Calculations on orthorhombic La₂Ti₂O₇ [Cmc2₁] with r2SCAN yield an ε(0) of 58.3. Experimentally, La2Ti2O7 ((110) layered perovskite, P21) has a static permittivity of 47 (at microwave frequency).
With r2SCAN+U and HSE06, we obtain for O6 V2 Zr1 [Cm] an ε(0) of 30.8.
With PBEsol+U, we obtain for F2 O4 V3 [Pmn2₁] an ε(0) of 22.1.
Calculations on Mo1 O4 Ta1 [I4₁md] with r2SCAN+U and HSE06 yield an ε(0) of 45.3.
Calculations on As1 Ca2 Mg1 Sb1 [Cmc2₁] with r2SCAN and r2SCAN+rVV10 yield an ε(0) of 14.7.
With r2SCAN, we obtain for Hg2Mo2O7 [P-1] an ε(0) of 15.6.
With r2SCAN, we obtain for O4 Sn1 Zr1 [C2/c] an ε(0) of 21.5.
With r2SCAN and r2SCAN+rVV10, we obtain for SiTeS [P21/c] an ε(0) of 7.0.
With r2SCAN+U and HSE06, we obtain for RbMnCl3 [Pm-3m] an ε(0) of 10.6.
With r2SCAN, we obtain for Y2Mo3O12 [Pba2] an ε(0) of 8.3.
With r2SCAN, we obtain for Ba1 Cl1 H1 [P4/nmm] an ε(0) of 8.6.
Calculations on Al2VF9 [P-3m1] with r2SCAN+U and HSE06 yield an ε(0) of 5.0.